First-principles data

The reaction O-H* + Mn(EtCp)2 → O-Mn(EtCp)* + EtCpH (first ligand exchange) on low-cristobalite SiO2(101) with 4.9 single silanol groups per square nanometre (1.63 nm² cell) was studied in rev-vdW-DF2//r2SCAN+rVV10 (remark: r2SCAN+rVV10 missed its lab check on barriers; a higher saddle may lie on the way; a spin crossing wasn't calculated), where its E_a (relative to the adsorbed state) equals 1.50 eV, its activation energy of the reverse reaction starting from the adsorbed products equals 0.68 eV and its max(E_j − E_i) over all states i and later states j of the reaction path, including the desorbed state equals 1.76 eV.